Within PBEsol ΔSCF on HSE06 geometries, an O atom (bonded to 3 Zr at 2.09 to 2.20 Å; 3.2 Å from the defect's centre; 2.5 Å into the amorphous ZrO2 from the interface) at an O vacancy (charge +2; 0.3 Å into the amorphous Al2O3 from the interface) in a stack of all-amorphous ZrO<sub>2</sub>-on-Al<sub>2</sub>O<sub>3</sub> stack (remark: atoms' shifts narrowly missed their lab check; one small model of the interface; includes a wider rearrangement of the stack; atoms move off their sites; the defect has rebonded away from its first site) is found to have a core-hole screening contribution to the O 1s shift with respect to the same atom in the absence of the defect of -0.04 eV.
Within PBEsol ΔSCF on r2SCAN+rVV10 geometries, a C atom (bonded to O and 2 C; one of 2 alike) of intact adsorbed acetylacetone (enol) on amorphous Al2O3 with 7.2 F per nm² (coverage 0.90 per nm²) (remark: its lab check passed, but had no case like this; one small patch, and a learned potential made the glass; the surface is metastable, as it has a lower form; less sure, as electrons probably drifted into a level that the hole pulls down) is found to have a C 1s BE (vs. E<sub>vac</sub> of the adsorbate-free surface, one-point calibration to experiment) of 293.81 eV.
Within RPA@PBEsol//r2SCAN+rVV10, OH on a (2×1)-O overlayer at threefold hollows on Mo(110), θ_O = 1/2 ML (molecularly adsorbed at 0.89 per nm²) (remark: not checked against measurements) is found to have an adsorption energy, defined as E(adsorbate/surface) − E(surface) − E(free adsorbate) of -3.85 eV.
the gas-phase dissociation InHMeCl → InHCl + CH3 was studied in B2GP-PLYP-D3(BJ)//ωB97X-D3(BJ) (remark: not checked against measurements), where its bond strength (BDE, 0 K) equals 2.63 eV.
The reaction OH(surface) + HBr(g) → Br(surface) + H2O(g) on hydroxylated monoclinic HfO2(-111), with 2.3 terminal OH and 2.3 bridging OH per nm², after replacing 1.5 OH per nm² by Br (1.31 nm² cell) was studied in rev-vdW-DF2//r2SCAN+rVV10 (remark: not checked against measurements), where its cumulative average reaction energy up to this coverage, starting from zero equals -0.54 eV and its ΔE<sub>r</sub> averaged over the coverage interval starting at 0.8 nm⁻² and ending at this coverage equals -0.55 eV.
Al in place of Ti at the 180° domain wall on (100) in tetragonal BaTiO3 (with a and b clamped to SrTiO3, charge -1, defect at (0.5, 0.5, 0.5) of the non-polar parent's cell, one defect per 65 Å² of wall) was studied in r2SCAN on r2SCAN+rVV10 geometries (remark: not checked against measurements; uncorrected for its images' field, which can attract the wall), where its trapping energy of the defect at the domain wall, positive if attractive equals 0.008 eV and its absolute energy difference between the two domains equals 0.000 eV.
Within r2SCAN+rVV10, the band of the N-H stretch of weakly hydrogen-bonded NH bonded to two Si (2 modes per cell) at the reacting site before the step N-H* + MoF6 → N-MoF5* + HF on (0001) face of beta-Si<sub>3</sub>N<sub>4</sub> carrying 6.0 NH<sub>2</sub> sites and 6.0 NH sites per nm² (1.5 nm² per periodic cell) is found to have a d<sub>avg</sub> of the bonds involved in the stretching mode of 1.021 Å, a bond-projected interatomic force constant in Cartesian coordinates of 38.1 eV/Å² and a hydrogen-bonding distance r(H···N) of 2.24 Å.
Ni substituting for Au at the unstable stacking fault for 1/6[11-2] slip on (111) in gold (Fm-3m) was studied in r²SCAN, where its magnetic moment of the nickel atom on the lattice site closest to the fault equals 0.39 Bohr magnetons and its magnetic moment of Ni far from the fault equals 0.35 Bohr magnetons.
The reaction F* + SiF3* → SiF4 (ligand's removal by a reducing agent's fragment; following SiF4 → SiF3* + F*; the grafted Si is bonded to one Ir of the surface) on clean iridium (111) surface (in-plane supercell area 1.02 nm²) was studied in RPBE//r2SCAN+rVV10 (remark: not checked against measurements), where its E<sub>a</sub> equals 0.42 eV and its barrier for the back reaction of the adsorbed products equals 1.36 eV.
the reaction Ru(hfac)2(CO)2* → Ru(hfac)2(CO)* + CO* on Ru(0001) (hfac: hexafluoroacetylacetonate) was studied in rev-vdW-DF2 (remark: this method puts whole depositions too far uphill), where its reaction energy at infinite separation of the adsorbed species equals -1.63 eV.
the Σ5 (210)[001] symmetric tilt grain boundary in fcc Cu (0 K tensile test normal to the GB at fixed cross section, bicrystal model with 30 sites, 3.6 Å smallest width and 12 Å GB spacing, plane waves up to 450 eV, elongation relative to the clean bicrystal, tension positive) was studied in RPBE, where its normal stress under 0% tensile strain equals -0.2 GPa, its normal stress under 3% tensile strain equals 3.8 GPa, its normal stress under 6% tensile strain equals 7.1 GPa, its normal stress under 9% tensile strain equals 9.7 GPa, its normal stress under 12% tensile strain equals 11.7 GPa and its normal stress under 15% tensile strain equals 13.4 GPa.
Within ωB97M-V//ωB97X-D3(BJ), the gas-phase dissociative ionization e⁻ + SnEt2Cl → SnEtCl⁺ + C2H5 + 2 e⁻ (remark: not checked against measurements) is found to have a 0 K thermochemical limit for the reaction of 9.36 eV.
atomic Br adsorbed on Si-terminated ZrSi2(021) (axes c < a < b) was studied in detailed balance with unit sticking on optB88-vdW//rev-vdW-DF2 (remark: the same calculation in rev-vdW-DF2 missed its lab check on binding energies), where its log10 of the thermal desorption rate constant k<sub>des</sub> in s⁻¹ at 200 °C equals -22.1, its log10 of the thermal desorption rate constant k<sub>des</sub> in s⁻¹ at 300 °C equals -15.8 and its log10 of the thermal desorption rate constant k<sub>des</sub> in s⁻¹ at 400 °C equals -11.3.
the gas-phase dissociative ionization e⁻ + HfCl4(SMe2) → HfCl4 + Me2S⁺ + 2 e⁻ was studied in PBE0-D3(BJ)//ωB97X-D3(BJ) (remark: not checked against measurements), where its 0 K thermochemical limit for the reaction equals 9.24 eV.
A substrate-free layer, 0.22 nm thick, parallel to the (110) plane of tungsten (Im-3m) (1 ML, T = 300 K, I ∥ [001]) was studied in r²SCAN (remark: not checked against measurements), where its width-normalised ballistic conductance for a chemical potential shift of -0.2 eV equals 9.49 G₀/nm, its width-normalised ballistic conductance for a chemical potential shift of -0.1 eV equals 9.53 G₀/nm, its width-normalised ballistic conductance for a chemical potential shift of +0.1 eV equals 9.24 G₀/nm and its width-normalised ballistic conductance for a chemical potential shift of +0.2 eV equals 9.18 G₀/nm.
An O atom (neighbours Ga at 1.86 Å (which has 4 O), Zn at 1.97 Å (4 O), Zn at 2.09 Å (5 O); H at 2.10 Å; 2.09 Å from the defect) at an O vacancy holding two H (charge +1; as two H on metals; the missing O was bonded to 2 Ga and 2 Zn; nearest metals Ga at 2.2 Å, Zn at 2.4 Å, Ga at 2.4 Å, Zn at 2.6 Å and Ga at 3.6 Å) in non-crystalline Ga-Zn oxide of metal composition Ga:Zn = 2:1 was studied in r²SCAN (remark: a learned potential made the glass; this form is never the stable one in HSE06), where its ¹⁷O a<sub>iso</sub> equals -48.0 MHz, its principal ¹⁷O hyperfine coupling constant of smallest magnitude equals -18.0 MHz, its intermediate-magnitude ¹⁷O A-tensor principal component equals -19.0 MHz and its largest-magnitude ¹⁷O A-tensor principal component equals -106 MHz.
Nb on W's site beside an adatom of H in free-standing monolayer 2H-WSe2 was studied in HSE (remark: the same atoms are lower as another defect; a lower bound, as the guest's own compounds aren't counted; not checked against measurements), where its defect formation energy (DFE) for charge state 0 (W-rich, Nb source: bcc Nb, H source: H<sub>2</sub> gas) equals -0.42 eV and its defect formation energy (DFE) for charge state 0 (Se-rich, Nb source: bcc Nb, H source: H<sub>2</sub> gas) equals -2.36 eV.
Within HSE, the Au-N pair (Au<sub>Si</sub>–N<sub>Si</sub>) in diamond cubic silicon (Fd-3m) (charge 0, spin 1, about C3v symmetry, nucleus: Si with 4 Si at 2.34 to 2.36 Å, 3.84 Å from the atom with the most spin, mean of 6 alike) (remark: the ground state is unsure; the isotropic part lacks core polarization) is found to have an eigenvalue of A(²⁹Si) closest to zero of -5.78 MHz, an intermediate-magnitude principal value of the ²⁹Si hyperfine tensor of -6.12 MHz and a silicon-29 hyperfine interaction along the principal axis of strongest coupling of -12.3 MHz.
Within r2SCAN+rVV10, (001)-oriented polar orthorhombic Hf<sub>0.5</sub>Zr<sub>0.5</sub>O<sub>2</sub> (space group Pca2_1) between short-circuited titanium-terminated TiN(111) electrodes (8 cation planes thick, ordered alloy, rock-salt TiN strained to fit the film, abrupt single-domain model, polarization counted from cubic fluorite, with 1/6 O added for each outermost cation at its top interface) (remark: not checked against measurements; sensitive to spin; such voltages were far off in lab checks, mostly with the wrong sign) is found to have a V<sub>built</sub>-in (top-electrode minus bottom-electrode electron barrier, zero electric displacement) of 0.13 V.
Within r2SCAN+rVV10, a free-standing (101) film of 8 cation layers cut from polar orthorhombic (Pca21) Hf0.5Zr0.5O2 (polar axis c, Hf and Zr in alternate planes, 1×2 cell, with 1 × (F⁻ added on the positive face and O replaced by F on the negative face) per 74 Å² cell) (remark: not checked against measurements) is found to have a layer-averaged cation Bader charge (cation layer 7, numbered from the positive face of the polarisation) of 2.67 e and a layer-averaged cation Bader charge (cation layer 8, numbered from the positive face of the polarisation) of 2.61 e.
Si-terminated hexagonal MoSi<sub>2</sub>(10-11) with adsorbed MoO<sub>2</sub>Br was studied in r2SCAN+rVV10//rev-vdW-DF2 (remark: the same calculation in rev-vdW-DF2 missed its lab check on binding energies), where its harmonic Gibbs free energy of adsorption at 10 Pa and 200 °C equals -3.65 eV, its harmonic Gibbs free energy of adsorption at 10 Pa and 300 °C equals -3.34 eV and its harmonic Gibbs free energy of adsorption at 10 Pa and 400 °C equals -3.04 eV.
Within a collision-limit estimate on r2SCAN-D4//PBE0-D3(BJ), the gas-phase reaction IrCp(CO)(NCMe) → IrCp(CO) + MeCN (NCMe: acetonitrile) (remark: not checked against measurements; a ground state's spin is unsure) is found to have an upper bound on log10(k∞/s⁻¹) at 200 °C of 0.5, an upper bound on log10(k∞/s⁻¹) at 300 °C of 3.6 and an upper bound on log10(k∞/s⁻¹) at 400 °C of 5.8.
Within ωB97M-V//ωB97X-D3(BJ), dissociative electron attachment to gas-phase AlHBr<sub>2</sub> yielding H⁻ and AlBr<sub>2</sub> (remark: not checked against measurements) is found to have a 0 K thermochemical limit for the reaction of 2.77 eV.
Within ωB97M-V//PBE0-D3(BJ), the gas-phase reaction AlHCl2 → AlHCl + Cl (remark: not checked against measurements) is found to have a BDE_298 of 499.8 kJ mol⁻¹, a Gibbs free energy change of the reaction at 298 K and 1 bar of 460 kJ mol⁻¹, a Gibbs free energy change of the reaction at 500 K and 1 bar of 432 kJ mol⁻¹ and a Gibbs free energy change of the reaction at 700 K and 1 bar of 405 kJ mol⁻¹.